First-principles data

Task: estimate the PBEsol (partly with r²SCAN force constants) + T-matrix and Boltzmann transport result for the Na_{Si} defect in 4H-SiC in P63mc (4H polytype, quasicubic silicon site, -3 charge state, defect density 1 × 10²⁰ cm⁻³, without phonon-electron scattering) (remark: the same calculation in r2SCAN missed its lab check on dopants that give free carriers; the defect's scattering is probably a little low; from a small supercell, whose images affect the defect strongly).
Answer: lattice thermal conductivity perpendicular to the c axis at 300 K 220 W m⁻¹ K⁻¹ and lattice thermal conductivity along the c axis at 300 K 192 W m⁻¹ K⁻¹

Q: What does PBEsol (partly with r²SCAN force constants) + T-matrix and Boltzmann transport give for the Zn_{Ga} defect in corundum-type Ga2O3 (charge state -1, free-carrier scattering neglected, defect concentration 1 × 10²⁰ cm⁻³, directionally averaged) (remark: the same calculation in r2SCAN missed its lab check on dopants that give free carriers)?
A: The κ_lat at 300 K with the defects modeled as pure mass disorder is 15.2 W m⁻¹ K⁻¹.

Task: estimate the r²SCAN + T-matrix and Boltzmann transport result for interstitial H in diamond cubic Si in Fd-3m (charge +1, no free-carrier scattering) (remark: this method missed its lab check on dopants that give free carriers; rough, as an atom is too loosely held to be harmonic).
Answer: lattice thermal conductivity κL (300 K, 1e17 defects/cm³) 165 W m⁻¹ K⁻¹, κph (T = 300 K, n_def = 1 × 10¹⁸ cm⁻³) 164 W m⁻¹ K⁻¹, κL at 300 K with 1 × 10¹⁹ defects/cm³ 156 W m⁻¹ K⁻¹, κ_latt(300 K) at a defect concentration of 1×10²⁰ cm⁻³ 126 W m⁻¹ K⁻¹ and lattice part of the thermal conductivity at 300 K with 1 × 10²¹ defects per cm³ 77.0 W m⁻¹ K⁻¹

Task: estimate the r²SCAN + T-matrix and Boltzmann transport result for the Bi_{Si} defect in zinc-blende GeSi in F-43m (ordered host, 1×10²⁰ defects per cm³ in charge state +1, excluding free-carrier scattering) (remark: this method missed its lab check on dopants that give free carriers; the real, disordered material conducts heat much less well).
Answer: κ_lat at 300 K with the defects modeled as pure mass disorder 39.7 W m⁻¹ K⁻¹ and κ_lat at 300 K with the defect modeled as a pure force-constant perturbation 85.2 W m⁻¹ K⁻¹

Q: What does HSE06 (partly with r²SCAN force constants) + T-matrix and Boltzmann transport give for interstitial Al in bixbyite In2O3 in Ia-3 (charge +3, no free-carrier scattering, 1e20 defects/cm³) (remark: the same calculation in r2SCAN missed its lab check on dopants that give free carriers; the defect's scattering is probably a little low)?
A: The κph at 300 K for a 20 nm phonon-boundary scattering length is 2.95 W m⁻¹ K⁻¹, the κph at 300 K for a 100 nm phonon-boundary scattering length is 4.21 W m⁻¹ K⁻¹ and the κph at 300 K for a 1000 nm phonon-boundary scattering length is 6.52 W m⁻¹ K⁻¹.

Q: What does PBEsol (partly with r²SCAN force constants) + T-matrix and Boltzmann transport give for a vacancy on the As sublattice of AlAs (net charge +3 per defect, number density 1 x 10^20/cm^3, scattering by free charge carriers excluded) (remark: the same calculation in r2SCAN missed its lab check on dopants that give free carriers; the defect's scattering is probably a little low; a lower structure may have been missed; this charge state may not be the stable one)?
A: The κph at 300 K for a 20 nm phonon-boundary scattering length is 4.57 W m⁻¹ K⁻¹, the κph at 300 K for a 100 nm phonon-boundary scattering length is 7.62 W m⁻¹ K⁻¹ and the κph at 300 K for a 1000 nm phonon-boundary scattering length is 11.8 W m⁻¹ K⁻¹.

Task: estimate the HSE06 (partly with r²SCAN force constants) + T-matrix and Boltzmann transport result for the Pt_{In} defect in ZnInGaO4 in R3m (ordered structure, charge state +1, phonon-carrier scattering neglected, defect concentration 1×10²⁰ cm⁻³, directionally averaged) (remark: the same calculation in r2SCAN missed its lab check on dopants that give free carriers; the defect's scattering is probably a little low; the real, disordered material conducts heat much less well).
Answer: κph at 300 K for a 20 nm phonon-boundary scattering length 5.49 W m⁻¹ K⁻¹, κph at 300 K for a 100 nm phonon-boundary scattering length 9.69 W m⁻¹ K⁻¹ and κph at 300 K for a 1000 nm phonon-boundary scattering length 16.4 W m⁻¹ K⁻¹

Task: estimate the HSE06 (partly with r²SCAN force constants) + T-matrix and Boltzmann transport result for V on Mg's site in MgO in Fm-3m (neutral, 3 unpaired electrons, 1e20 defects/cm³) (remark: the same calculation in r2SCAN missed its lab check; leaves out scattering by the defect's spin or reorientation).
Answer: κph at 300 K for a 20 nm phonon-boundary scattering length 18.6 W m⁻¹ K⁻¹, κph at 300 K for a 100 nm phonon-boundary scattering length 30.1 W m⁻¹ K⁻¹ and κph at 300 K for a 1000 nm phonon-boundary scattering length 40.9 W m⁻¹ K⁻¹

Task: estimate the r²SCAN + T-matrix and Boltzmann transport result for the B_{C} defect in C in Fd-3m (neutral charge state, 1 unpaired electron, defect concentration 1 × 10²⁰ cm⁻³) (remark: this method missed its lab check; leaves out scattering by the defect's spin or reorientation; the change in the bonds probably reaches beyond the atoms calculated; rough, as its electronic state depends on the k-points; the force constants are rough; sensitive to a small gap between the defect's levels).
Answer: κ_lat at 300 K with the defects modeled as pure mass disorder 2310 W m⁻¹ K⁻¹ and κ_lat at 300 K with the defect modeled as a pure force-constant perturbation 1280 W m⁻¹ K⁻¹

Q: What does r²SCAN + T-matrix and Boltzmann transport give for the Sr_{Ga} defect in GaAs (defect charge -1, Sr in a relaxed off-site position, scattering by free carriers excluded) (remark: this method missed its lab check on dopants that give free carriers; the defect's scattering is probably a little low; rough, as an atom is too loosely held to be harmonic)?
A: The lattice thermal conductivity κL (300 K, 1e17 defects/cm³) is 42.3 W m⁻¹ K⁻¹, the κph (T = 300 K, n_def = 1 × 10¹⁸ cm⁻³) is 40.2 W m⁻¹ K⁻¹, the κL at 300 K with 1 × 10¹⁹ defects/cm³ is 31.7 W m⁻¹ K⁻¹, the κ_latt(300 K) at a defect concentration of 1×10²⁰ cm⁻³ is 16.5 W m⁻¹ K⁻¹ and the lattice part of the thermal conductivity at 300 K with 1 × 10²¹ defects per cm³ is 5.54 W m⁻¹ K⁻¹.

Q: What does r²SCAN + T-matrix and Boltzmann transport give for the C_{Al} defect in AlSb (net charge +1 per defect, number density 1 x 10^20/cm^3, scattering by free charge carriers excluded) (remark: this method missed its lab check on dopants that give free carriers; the defect's scattering is probably a little low)?
A: The κph at 300 K for a 20 nm phonon-boundary scattering length is 4.28 W m⁻¹ K⁻¹, the κph at 300 K for a 100 nm phonon-boundary scattering length is 9.34 W m⁻¹ K⁻¹ and the κph at 300 K for a 1000 nm phonon-boundary scattering length is 19.0 W m⁻¹ K⁻¹.

Task: estimate the HSE06 (partly with r²SCAN force constants) + T-matrix and Boltzmann transport result for the Mn_{i} defect in AlN (net charge +1 per defect, number density 1 x 10^20/cm^3, scattering by free charge carriers excluded) (remark: the same calculation in r2SCAN missed its lab check on dopants that give free carriers; the defect's scattering is probably a little low).
Answer: lattice thermal conductivity perpendicular to the c axis at 300 K 185 W m⁻¹ K⁻¹ and lattice thermal conductivity along the c axis at 300 K 173 W m⁻¹ K⁻¹

Task: estimate the HSE06 (partly with r²SCAN force constants) + T-matrix and Boltzmann transport result for the La_{Zn} defect in ZnO (charge state +1, free-carrier scattering neglected, defect concentration 1 × 10²⁰ cm⁻³, directionally averaged) (remark: the same calculation in r2SCAN missed its lab check on dopants that give free carriers).
Answer: κ_lat at 300 K with the defects modeled as pure mass disorder 41.0 W m⁻¹ K⁻¹

Q: What does PBEsol (partly with r²SCAN force constants) + T-matrix and Boltzmann transport give for interstitial Li in zinc-blende BP in F-43m (charge +1, no free-carrier scattering, 1e20 defects/cm³) (remark: the same calculation in r2SCAN missed its lab check on dopants that give free carriers)?
A: The LTC at 300 K with the defect modelled as massless and altering only the interatomic force constants is 385 W m⁻¹ K⁻¹.

Task: estimate the r²SCAN + T-matrix and Boltzmann transport result for the As_{Al} defect in zinc-blende AlP (net charge +2 per defect, number density 1 x 10^20/cm^3, scattering by free charge carriers excluded) (remark: this method missed its lab check on dopants that give free carriers; the defect's scattering is probably a little low).
Answer: κ_lat at 300 K with the defect modeled as a pure force-constant perturbation 82.4 W m⁻¹ K⁻¹

Q: What does r²SCAN + T-matrix and Boltzmann transport give for Mo on Ga's site in zinc-blende GaP in F-43m (charge +1, 2 unpaired electrons, no free-carrier scattering, 1e20 defects/cm³) (remark: this method missed its lab check on dopants that give free carriers; the defect's scattering is probably a little low; leaves out scattering by the defect's spin or reorientation)?
A: The κph at 300 K for a 20 nm phonon-boundary scattering length is 6.83 W m⁻¹ K⁻¹, the κph at 300 K for a 100 nm phonon-boundary scattering length is 16.4 W m⁻¹ K⁻¹ and the κph at 300 K for a 1000 nm phonon-boundary scattering length is 37.6 W m⁻¹ K⁻¹.

Q: What does r²SCAN + T-matrix and Boltzmann transport give for the As_{In} defect in InP (charge state +2, free-carrier scattering neglected) (remark: this method missed its lab check on dopants that give free carriers; the defect's scattering is probably a little low)?
A: The lattice thermal conductivity κL (300 K, 1e17 defects/cm³) is 64.1 W m⁻¹ K⁻¹, the κph (T = 300 K, n_def = 1 × 10¹⁸ cm⁻³) is 63.1 W m⁻¹ K⁻¹, the κL at 300 K with 1 × 10¹⁹ defects/cm³ is 55.3 W m⁻¹ K⁻¹, the κ_latt(300 K) at a defect concentration of 1×10²⁰ cm⁻³ is 32.5 W m⁻¹ K⁻¹ and the lattice part of the thermal conductivity at 300 K with 1 × 10²¹ defects per cm³ is 15.1 W m⁻¹ K⁻¹.

Task: estimate the PBEsol (partly with r²SCAN force constants) + T-matrix and Boltzmann transport result for the Hf_{In} defect in InAs (charge state +1, free-carrier scattering neglected) (remark: the same calculation in r2SCAN missed its lab check on dopants that give free carriers; the defect's scattering is probably a little low; the host's gap nearly or wholly closes in this functional).
Answer: lattice thermal conductivity κL (300 K, 1e17 defects/cm³) 20.8 W m⁻¹ K⁻¹, κph (T = 300 K, n_def = 1 × 10¹⁸ cm⁻³) 20.6 W m⁻¹ K⁻¹, κL at 300 K with 1 × 10¹⁹ defects/cm³ 19.0 W m⁻¹ K⁻¹, κ_latt(300 K) at a defect concentration of 1×10²⁰ cm⁻³ 12.7 W m⁻¹ K⁻¹ and lattice part of the thermal conductivity at 300 K with 1 × 10²¹ defects per cm³ 5.76 W m⁻¹ K⁻¹

Q: What does r²SCAN + T-matrix and Boltzmann transport give for the In_{Si} defect in β-Si3N4 in P63/m (defect charge -3, off-center In resembling an interstitial next to a vacancy, scattering by free carriers excluded, 1e20 defects per cm³, mean over crystal directions) (remark: this method missed its lab check on dopants that give free carriers; the defect's scattering is probably a little low; this method makes the pure crystal's conductivity far too high)?
A: The κph at 300 K for a 20 nm phonon-boundary scattering length is 15.2 W m⁻¹ K⁻¹, the κph at 300 K for a 100 nm phonon-boundary scattering length is 25.9 W m⁻¹ K⁻¹ and the κph at 300 K for a 1000 nm phonon-boundary scattering length is 38.4 W m⁻¹ K⁻¹.

Task: estimate the HSE06 (partly with r²SCAN force constants) + T-matrix and Boltzmann transport result for V on Al's site in alpha-Al2O3 in R-3c (charge -1, 3 unpaired electrons, no free-carrier scattering, 1e20 defects/cm³, averaged over directions) (remark: the same calculation in r2SCAN missed its lab check on dopants that give free carriers; leaves out scattering by the defect's spin or reorientation).
Answer: κ_lat at 300 K with the defects modeled as pure mass disorder 35.2 W m⁻¹ K⁻¹

Q: What does HSE06 (partly with r²SCAN force constants) + T-matrix and Boltzmann transport give for the Ti_{B} defect in c-BN (charge state +1, free-carrier scattering neglected) (remark: the same calculation in r2SCAN missed its lab check on dopants that give free carriers; the defect's scattering is probably a little low; from a small supercell, whose images affect the defect strongly)?
A: The lattice thermal conductivity κL (300 K, 1e17 defects/cm³) is 900 W m⁻¹ K⁻¹, the κph (T = 300 K, n_def = 1 × 10¹⁸ cm⁻³) is 862 W m⁻¹ K⁻¹, the κL at 300 K with 1 × 10¹⁹ defects/cm³ is 693 W m⁻¹ K⁻¹, the κ_latt(300 K) at a defect concentration of 1×10²⁰ cm⁻³ is 346 W m⁻¹ K⁻¹ and the lattice part of the thermal conductivity at 300 K with 1 × 10²¹ defects per cm³ is 106 W m⁻¹ K⁻¹.

Q: What does r²SCAN + T-matrix and Boltzmann transport give for the In_{Ga} defect in GaN (neutral defects, 1 × 10²⁰ cm⁻³, directionally averaged) (remark: this method missed its lab check)?
A: The κph at 300 K for a 20 nm phonon-boundary scattering length is 18.1 W m⁻¹ K⁻¹, the κph at 300 K for a 100 nm phonon-boundary scattering length is 43.0 W m⁻¹ K⁻¹ and the κph at 300 K for a 1000 nm phonon-boundary scattering length is 85.9 W m⁻¹ K⁻¹.

Task: estimate the HSE06 (partly with r²SCAN force constants) + T-matrix and Boltzmann transport result for Ca on Sn's site in rutile SnO2 in P42/mnm (charge -2, no free-carrier scattering, 1e20 defects/cm³, averaged over directions) (remark: the same calculation in r2SCAN missed its lab check on dopants that give free carriers; the defect's scattering is probably a little low).
Answer: κ_lat at 300 K with the defect modeled as a pure force-constant perturbation 37.0 W m⁻¹ K⁻¹

Q: What does r²SCAN + T-matrix and Boltzmann transport give for the Mo_{Hf} defect in monoclinic HfO2 in P21/c (charge state +2, free-carrier scattering neglected, defect concentration 1 × 10²⁰ cm⁻³, directionally averaged) (remark: this method missed its lab check on dopants that give free carriers; the defect's scattering is probably a little low; the host's anharmonic force constants fit less well than usual)?
A: The κph at 300 K for a 20 nm phonon-boundary scattering length is 4.91 W m⁻¹ K⁻¹, the κph at 300 K for a 100 nm phonon-boundary scattering length is 7.50 W m⁻¹ K⁻¹ and the κph at 300 K for a 1000 nm phonon-boundary scattering length is 10.4 W m⁻¹ K⁻¹.

Q: What does r²SCAN + T-matrix and Boltzmann transport give for interstitial Al in cubic BAs in F-43m (charge +1, no free-carrier scattering) (remark: this method missed its lab check on dopants that give free carriers; rough, as its electronic state depends on the k-points)?
A: The lattice thermal conductivity κL (300 K, 1e17 defects/cm³) is 1400 W m⁻¹ K⁻¹, the κph (T = 300 K, n_def = 1 × 10¹⁸ cm⁻³) is 1070 W m⁻¹ K⁻¹, the κL at 300 K with 1 × 10¹⁹ defects/cm³ is 409 W m⁻¹ K⁻¹, the κ_latt(300 K) at a defect concentration of 1×10²⁰ cm⁻³ is 126 W m⁻¹ K⁻¹ and the lattice part of the thermal conductivity at 300 K with 1 × 10²¹ defects per cm³ is 55.3 W m⁻¹ K⁻¹.